compound  space group  case  theory  remark  result
ordered Hf$_{0.5}$Ti$_{0.5}$SnC$_{2}$  P3m1  (11-20) in-plane biaxial strain of -2%  HSE06  -  calculated E$_{g}$ (direct) 2.038 eV
HfSn3S6Se2  R-3m  -  r2SCAN  -  ΔH$_{f}$ -0.8 eV/atom
SrSnNb$_{2}$O$_{8}$  C2/m  -  r2SCAN  -  calculated E$_{g}$ (direct) 4.838 eV
Hf3ScN  Cmcm  -  PBEsol  -  density of states within about 0.4 eV of the Fermi energy 0.655 states/eV per atom; frequency of the highest optical mode at Γ in the computed cell 600.4 cm⁻¹
SrMgGa$_{2}$  R3m  -  PBEsol  doubtful  intraband plasma energy for polarisation parallel to the c axis 4.268 eV
Mo$_{2}$RuNi  Cmmm  -  r2SCAN+rVV10  -  density of states within about 0.2 eV of the Fermi energy 0.726 states/eV per atom; average Fermi velocity 4.479 10⁵ m/s
NaAgYInI$_{6}$  R3  -  PBEsol  -  volume per atom 38 Å³/atom
CuCdGaS$_{3}$  Cm  -  PBEsol  -  K$_{0}$ 76 GPa